DFT results

When a (11$\bar{2}$0) slab of AgAl in P$\bar{6}$m2 (thickness t = 5.8 Å) is calculated with PET-MAD-S 1.6 (machine-learned potential), the surface energy γ is 0.99 J/m^2.